DFT results

formula & symmetry & theory & volume per atom [Å³/atom] \\
\hline
Y$_4$FePb$_{12}$ & #229 & DFT-PBE & 28.8 \\